| formula | space group | system | theory | density of states within about 0.4 eV of the Fermi level [states/eV per atom] |
|---|---|---|---|---|
| delta′-Ti₂N | No. 141 | Vac_N×, 30-atom cell | PBE | 0.584 |
| monoclinic ordered Hf₀.₂₅Ti₀.₇₅Si | No. 6 | - | LDA+SOC | 0.398 |
| monoclinic PtPd₂NiSi₄ | No. 6 | - | r2SCAN+rVV10 | 0.249 |
| trigonal TaNbC | No. 156 | - | PBEsol | 0.370 |